DFT results

Cu-Rh-Al compound Cu2Rh3Al5 [#123]
functional: PBEsol
bulk resistivity at room temperature: 8.9 μΩ cm

Mo4ZnSiC2 [#187], same cell size and shape as Mo4ZnGaC2
functional: PBEsol
bulk resistivity at room temperature: 36.7 μΩ cm

NbRuMo4 [P3m1]
functional: PBEsol
bulk resistivity at room temperature: 34.2 μΩ cm

Sr-Mg-Pt-Ga compound SrMg2PtGa [#107]
functional: PBEsol
bulk resistivity at room temperature: 15.0 μΩ cm

magnesium indium nitride (Mg2InN) [#194]
functional: PBEsol
bulk resistivity at room temperature: 37.5 μΩ cm

Mg-Li-Ag compound Mg2LiAg [#225], same cell size and shape as Mg2PtAg
functional: PBEsol
bulk resistivity at room temperature: 3.9 μΩ cm

Ta-Cu-Zn compound TaCu3Zn2 [#123]
functional: PBEsol
bulk resistivity at room temperature: 10.3 μΩ cm

δ-AuSn [#194]
functional: PBEsol
bulk resistivity at room temperature: 10.8 μΩ cm
experiment: resistivity = 10 μΩ cm (nickel arsenide structure, 298 K, approximate)

Ti-Ag compound Ti5Ag [#65]
functional: PBEsol
remark: doubtful
bulk resistivity at room temperature: 84.5 μΩ cm

Mg3PtPd2 [P4/mmm]
functional: r2SCAN
bulk resistivity at room temperature: 3.1 μΩ cm

zirconium indium boride (Zr3InB) [#221]
functional: r2SCAN
remark: doubtful: two programs disagree under PBEsol
bulk resistivity at room temperature: 62.7 μΩ cm

MoP [P-6m2], +1% biaxial strain in the (0001) plane
functional: r2SCAN
bulk resistivity at room temperature: 11.7 μΩ cm

lanthanum yttrium gold germanide (LaYAuGe) [#38], same cell size and shape as LaYRhGe
functional: PBEsol
bulk resistivity at room temperature: 77.0 μΩ cm

Ti2MoNi [P4/mmm]
functional: PBEsol
bulk resistivity at room temperature: 29.4 μΩ cm

W2CuNi [P4/mmm]
functional: r2SCAN
bulk resistivity at room temperature: 20.7 μΩ cm

NbW3CN3 [#25]
functional: r2SCAN
bulk resistivity at room temperature: 26.0 μΩ cm

Ta-Mo-Co compound TaMoCo2 [#47]
functional: PBEsol
bulk resistivity at room temperature: 16.2 μΩ cm

Ni-Au-Sn compound NiAuSn4 [#123]
functional: r2SCAN
bulk resistivity at room temperature: 14.2 μΩ cm

MoCuNi2 [Pmm2]
functional: r2SCAN
bulk resistivity at room temperature: 35.0 μΩ cm

Mg3ScAg4 [P4/mmm]
functional: r2SCAN
bulk resistivity at room temperature: 11.0 μΩ cm

Pd5GeSi4 [#123], same cell size and shape as Ru5GeSi4
functional: r2SCAN
bulk resistivity at room temperature: 12.6 μΩ cm

CaLa2AuAl3Ge2 [#38]
functional: PBEsol
bulk resistivity at room temperature: 86.1 μΩ cm

Zr6CSb [#148]
functional: PBEsol
bulk resistivity at room temperature: 98.8 μΩ cm

V-Rh-Ga compound V6RhGa [#200]
functional: r2SCAN
bulk resistivity at room temperature: 96.0 μΩ cm